DFT results

[PBE] ScCsBr2Cl (space group P4/mmm), biaxial ε_∥ = +0.75%, (110) plane: DOS within ~0.2 eV of E_F = 0.544 states/eV per atom